DFT (r2SCAN) gives WSi₂O₇ (space group P42₁2) a bulk modulus of 83 GPa. DFT (r2SCAN) predicts that KCaSbO₄ (space group Pbcn) has a formation energy of -2.21 eV per atom. r²SCAN+D4 predicts that Ge₁₆PF₃₁ (space group P1) (remark: the magnetic order is undecided) has a largest atomic moment of 0.64 μB, a magnetisation of 0.03 T and a lead of parallel spins over the best other order of 0.0 meV per magnetic atom. DFT (r2SCAN) gives Sc2O (space group P42/mnm) a shear modulus of 73 GPa and a Young's modulus of 183 GPa. DFT (r2SCAN) gives SrMg2N2 (space group C2/m) a magnetic moment of 0.00 μB per atom. DFT (r2SCAN) gives the SrBiSbO₆(112̄2) surface (space group P312) a surface energy of 0.96 J/m². DFT (r2SCAN) gives the LiPt₂Al(110) surface (space group Fm3̄m) (remark: on (110), C next to Pt, O to Al, Li and Pt) a barrier to splitting adsorbed CO2 in r2SCAN of 0.67 eV, a transition-state energy for splitting CO2 in r2SCAN of -0.11 eV and an energy of CO2's fragments side by side in r2SCAN of -0.96 eV. DFT (r2SCAN) predicts that the PdTi₅Si₁₂O₃₆(111̄) surface (space group C2) has a surface energy of 0.83 J/m². DFT (r2SCAN) predicts that Ag₃TaS₄ (space group P4̄3m) has a volume of 28.1 Å³ per atom. hybrid DFT (HSE06) gives Sn₃MoTe₃O₂F₁₆ (space group C2) a calculated band gap of 2.76 eV. DFT (r2SCAN) predicts that the TaFeRu₂(110) surface (space group Fm3̄m) has a surface energy of 2.80 J/m². DFT (r2SCAN) predicts that TaNiAl (space group Imma) has a density of 10.67 g/cm³, an energy above competing phases of -2 meV/atom, a cohesive energy of 5.89 eV/atom and a states at Fermi level of 0.62 per eV per atom. r²SCAN+rVV10 gives the Mg₁₀Sb₂Te₇(010) surface (space group Imm2) an ionization energy of 5.41 eV. DFT (r2SCAN) gives the L21 Co₂MnAl(110) surface a work function of 4.73 eV. r²SCAN+rVV10 predicts that Pb₁₁In₆SnTe₁₂I₆ (space group Cm) has a magnetic moment of 0.00 μB per atom. hybrid DFT (HSE06) predicts that Ti₃Sn₂O₈ (space group Pbam) has a calculated least direct gap of 2.59 eV. r²SCAN+rVV10 predicts that CsZr₁₂Si₁₂Te₈Se₄I (space group Cmmm) has a magnetic moment of 0.00 μB per atom. RPBE predicts that the Pd₈InB(0001) surface (space group P3̄1m) has an adsorption energy of C by RPBE of 2.69 eV, an adsorption energy of CH3 by RPBE of 1.12 eV and an adsorption energy of C less that of CH3 by RPBE of 1.57 eV. DFT (r2SCAN) predicts that barium cerate (BaCeO₃) (space group Imma) has a formation energy of -3.43 eV per atom. In the lab, BaCeO3 (Pnma) shows a formation enthalpy of -1686.5 kJ/mol (298.15 K, calorimetry). hybrid DFT (HSE06) gives Ba₄Sb₂Te (space group Pnma) a calculated least direct gap of 1.48 eV and a calculated band gap with spin-orbit coupling of 1.45 eV. r²SCAN+rVV10 gives GeTe (space group P63mc) a magnetic moment of 0.00 μB per atom. DFT (PBEsol) gives scandium niobate (ScNbO₄) (space group C2/m) a mean surface energy of the equilibrium shape of 0.72 J/m², a share of the equilibrium shape on its main form of face of 42 %, a flatness of the equilibrium shape of 1.04, an elongation of the equilibrium shape of 1.24, a sphericity of the equilibrium shape of 0.83 and a formation energy of a 5 nm particle of -3.052 eV per atom. DFT (r2SCAN) gives Sr₅CuIn₂ (space group Ima2) a volume of 37.5 Å³ per atom. r²SCAN+rVV10 gives Ga₃AsS₃ (space group P222₁) a density of 4.16 g/cm³, an energy above competing phases of 36 meV/atom and a cohesive energy of 3.73 eV/atom. DFT (r2SCAN) gives the CsPb₂₆HSe₂₆(110) surface (space group Fm3̄m) a surface energy of 0.29 J/m². DFT (r2SCAN) gives Sc₄Hf₂C₄IBr (space group Pmma) a magnetic moment of 0.00 μB per atom. DFT (r2SCAN) predicts that WGe (space group P4/mmm) has a bulk modulus of 220 GPa. r²SCAN+rVV10 predicts that In₂SbSe₂ (space group P3̄m1) has a calculated band gap of 0.50 eV. r²SCAN+rVV10 gives KBa₈Cu₈P₈ (space group P2/m) an exfoliation energy of 41.6 meV/Å² and an exfoliation energy without the dispersion term of 34.9 meV/Å². DFT (r2SCAN) predicts that NdNiGa (space group P4/nmm) has a shear modulus of 26.5 GPa and a Young's modulus of 70.7 GPa. r²SCAN+D4 gives Sc₂ZrC₂Bi₂ (space group R3̄m) an exfoliation energy of 19.6 meV/Å². DFT (r2SCAN) gives Y₄GaN₃ (space group P6₃/mmc) a surface energy of the lowest termination of the easiest face of 1.74 J/m² and a work function of the lowest termination of the easiest face of 4.28 eV.